Computed values

rev-vdW-DF2 run on surface-bound P atom on Al-terminated NiAl(100) (remark: this method missed its lab check) finished: formation energy (against PH3(g) and H2(g)) = -2.01 eV